Compound; System; Theory; Remark; Result
short-circuited RuO2(100)/Hf0.5Zr0.5O2(001)/RuO2(100) capacitor with a polar Pca2_1 film and O-terminated electrodes; 8 cation planes thick, ordered alloy, rutile RuO2 strained to fit the film, abrupt single-domain model, polarization counted from cubic fluorite, with 1/2 O added and 1/2 H added for each outermost cation at its top interface, polarized away from the top interface, at the interface that the polarization points toward; r2SCAN+rVV10; "not checked against measurements; the film became distorted at an interface; the film reconstructed here"; "distance from the film's outermost cations to the electrode's first plane 1.52 Å; buckling of the electrode's first plane 0.51 Å; Bader charge of the nearer half of the electrode -2.12 e/nm²; mean Bader charge of the film's outermost O -1.14 e; greatest height of the film's O beyond its outermost cations 1.28 Å"
MFM capacitor at V = 0 (film: Pca21 Hf0.5Zr0.5O2 (111), both electrodes: Ru (0001)); 6 cation planes thick, ordered alloy, hcp Ru strained to fit the film, abrupt single-domain model, polarization counted from cubic fluorite, with Sn in place of all the outermost cations at its top interface, polarized away from the top interface, at the interface that the polarization points away from; r2SCAN+rVV10; "not checked against measurements; the film became distorted at an interface; the film reconstructed here"; "distance from the film's outermost cations to the electrode's first plane 2.86 Å; buckling of the electrode's first plane 0.21 Å; Bader charge of the nearer half of the electrode 3.36 e/nm²; mean Bader charge of the film's outermost O -1.16 e; greatest height of the film's O beyond its outermost cations 1.69 Å"
a shorted capacitor of tetragonal (P4mm) PbTiO3 (001) on SrO-ended SrRuO3(001) and under Al(001); 17 cation planes thick, ending in TiO2, cubic perovskite SrRuO3 and fcc Al strained to fit the film, abrupt single-domain model, polarized away from the top interface, at the interface that the polarization points away from; r2SCAN+rVV10; "not checked against measurements; an electrode reconstructed"; "distance from the film's outermost cations to the electrode's first plane 2.29 Å; buckling of the electrode's first plane 0.00 Å; Bader charge of the nearer half of the electrode 7.02 e/nm²; mean Bader charge of the film's outermost O -1.43 e; greatest height of the film's O beyond its outermost cations 0.45 Å"
short-circuited TiN(111)/HfO2(001)/TiN(111) capacitor with a polar Pca2_1 film and Ti-terminated electrodes; 8 cation planes thick, rock-salt TiN strained to fit the film, abrupt single-domain model, polarization counted from cubic fluorite, with 1/2 F added for each outermost cation at its top interface, polarized toward the top interface, at the interface that the polarization points away from; r2SCAN+rVV10; not checked against measurements; "distance from the film's outermost cations to the electrode's first plane 2.77 Å; buckling of the electrode's first plane 0.17 Å; Bader charge of the nearer half of the electrode 6.30 e/nm²; mean Bader charge of the film's outermost O -1.40 e; greatest height of the film's O beyond its outermost cations 1.67 Å"
MFM capacitor at V = 0 (film: Pca21 HfO2 (111), both electrodes: Ru (0001)); 6 cation planes thick, hcp Ru strained to fit the film, abrupt single-domain model, polarization counted from cubic fluorite, with 1 O removed for each outermost cation at its top interface, polarized toward the top interface, at the interface that the polarization points toward; r2SCAN+rVV10; not checked against measurements; "distance from the film's outermost cations to the electrode's first plane 2.28 Å; buckling of the electrode's first plane 0.26 Å; Bader charge of the nearer half of the electrode -6.71 e/nm²"
wurtzite GaN (0001) film sandwiched between short-circuited LaO-terminated LaNiO3(001) electrodes; 8 cation planes thick, cubic perovskite LaNiO3 strained to fit the film, single domain, at the interface that the polarization points toward; r2SCAN+rVV10; "not checked against measurements; an electrode reconstructed; an interface reacted"; "distance from the film's outermost cations to the electrode's first plane 2.52 Å; buckling of the electrode's first plane 1.32 Å; Bader charge of the nearer half of the electrode -2.07 e/nm²; mean Bader charge of the film's outermost N -1.60 e; greatest height of the film's N beyond its outermost cations -0.53 Å"
w-Al0.67Sc0.33N(0001) capacitor (W(110) electrodes, shorted, V = 0); 8 cation planes thick, ordered alloy with zigzag chains of the rarer cation, bcc W strained to fit the film, abrupt single-domain model, with 2/3 N added for each outermost cation at its top interface, polarized toward the top interface, at the interface that the polarization points away from; r2SCAN+rVV10; not checked against measurements; "distance from the film's outermost cations to the electrode's first plane 2.58 Å; buckling of the electrode's first plane 0.27 Å; Bader charge of the nearer half of the electrode 3.41 e/nm²; mean Bader charge of the film's outermost N -2.00 e; greatest height of the film's N beyond its outermost cations 0.92 Å"
short-circuited CoSi2/o-Hf0.5Zr0.5O2/CoSi2 heterostructure (polar Pca2_1 phase, Si-terminated electrodes, all layers (001)-oriented); 8 cation planes thick, ordered alloy, fluorite-type CoSi2 strained to fit the film, abrupt single-domain model, polarization counted from cubic fluorite, with 1/2 F added for each outermost cation at its top interface, polarized toward the top interface, at the interface that the polarization points toward; r2SCAN+rVV10; "not checked against measurements; the electrode is strained by up to 5.1%"; "distance from the film's outermost cations to the electrode's first plane 2.63 Å; buckling of the electrode's first plane 0.29 Å; Bader charge of the nearer half of the electrode 3.07 e/nm²; mean Bader charge of the film's outermost F -0.81 e; mean Bader charge of the film's outermost O -1.48 e; greatest height of the film's F beyond its outermost cations -0.08 Å"
w-Al0.67Sc0.33N(0001) capacitor (Mo(110) electrodes, shorted, V = 0); 8 cation planes thick, ordered alloy with zigzag chains of the rarer cation, bcc Mo strained to fit the film, abrupt single-domain model, with Hf in place of all the outermost cations at its top interface, polarized toward the top interface, at the interface that the polarization points away from; r2SCAN+rVV10; not checked against measurements; "distance from the film's outermost cations to the electrode's first plane 2.55 Å; buckling of the electrode's first plane 0.28 Å; Bader charge of the nearer half of the electrode 3.25 e/nm²; mean Bader charge of the film's outermost N -2.01 e; greatest height of the film's N beyond its outermost cations 0.86 Å"
wurtzite-phase AlN (0001) layer between two grounded Ti-terminated TiN (111) contacts; 8 cation planes thick, rock-salt TiN strained to fit the film, abrupt single-domain model, with 1/3 N added for each outermost cation at its top interface, polarized away from the top interface, at the interface that the polarization points away from; r2SCAN+rVV10; not checked against measurements; "distance from the film's outermost cations to the electrode's first plane 2.57 Å; buckling of the electrode's first plane 0.00 Å; Bader charge of the nearer half of the electrode 9.90 e/nm²; mean Bader charge of the film's outermost N -2.00 e; greatest height of the film's N beyond its outermost cations 2.13 Å"
w-Ga0.67Sc0.33N(0001) capacitor (Ag(111) electrodes, shorted, V = 0); 8 cation planes thick, ordered alloy with zigzag chains of the rarer cation, fcc Ag strained to fit the film, abrupt single-domain model, at the interface that the polarization points away from; r2SCAN+rVV10; not checked against measurements; "distance from the film's outermost cations to the electrode's first plane 2.69 Å; buckling of the electrode's first plane 0.13 Å; Bader charge of the nearer half of the electrode 2.45 e/nm²; mean Bader charge of the film's outermost N -1.54 e; greatest height of the film's N beyond its outermost cations 0.67 Å"
MFM capacitor at V = 0 (film: Pca21 Hf0.5Zr0.5O2 (001), both electrodes: W (110)); 8 cation planes thick, ordered alloy, bcc W strained to fit the film, abrupt single-domain model, polarization counted from cubic fluorite, with Ta in place of the metal of the electrode's first plane at its top interface, polarized away from the top interface, at the interface that the polarization points toward; r2SCAN+rVV10; not checked against measurements; "distance from the film's outermost cations to the electrode's first plane 2.55 Å; buckling of the electrode's first plane 0.33 Å; Bader charge of the nearer half of the electrode -0.17 e/nm²; mean Bader charge of the film's outermost O -1.26 e; greatest height of the film's O beyond its outermost cations 0.89 Å"
wurtzite-phase Zn0.67Mg0.33O (0001) layer between two grounded V-terminated VN (111) contacts; 8 cation planes thick, ordered alloy with zigzag chains of the rarer cation, rock-salt VN strained to fit the film, single domain, at the interface that the polarization points away from; r2SCAN+rVV10; "not checked against measurements; an electrode reconstructed; an interface reacted"; "distance from the film's outermost cations to the electrode's first plane 2.43 Å; buckling of the electrode's first plane 0.03 Å; Bader charge of the nearer half of the electrode 8.86 e/nm²; mean Bader charge of the film's outermost O -1.38 e; greatest height of the film's O beyond its outermost cations 1.10 Å"
a shorted capacitor of polar (Pca21) Hf0.5Zr0.5O2 (001) between Ti(0001) electrodes; 8 cation planes thick, ordered alloy, hcp Ti strained to fit the film, abrupt single-domain model, polarization counted from cubic fluorite, at the interface that the polarization points toward; r2SCAN+rVV10; "not checked against measurements; the film became distorted at an interface; the film reconstructed here"; "distance from the film's outermost cations to the electrode's first plane 2.59 Å; buckling of the electrode's first plane 0.33 Å; Bader charge of the nearer half of the electrode 5.90 e/nm²; mean Bader charge of the film's outermost O -1.40 e; greatest height of the film's O beyond its outermost cations 1.56 Å"
a shorted capacitor of polar (Pca21) Hf0.5Zr0.5O2 (001) between Ta-ended TaN(111) electrodes; 8 cation planes thick, ordered alloy, rock-salt TaN strained to fit the film, abrupt single-domain model, polarization counted from cubic fluorite, with 1 O added for each outermost cation at its top interface, polarized away from the top interface, at the interface that the polarization points away from; r2SCAN+rVV10; not checked against measurements; "distance from the film's outermost cations to the electrode's first plane 2.98 Å; buckling of the electrode's first plane 0.29 Å; Bader charge of the nearer half of the electrode 12.18 e/nm²; mean Bader charge of the film's outermost O -1.31 e; greatest height of the film's O beyond its outermost cations 1.96 Å"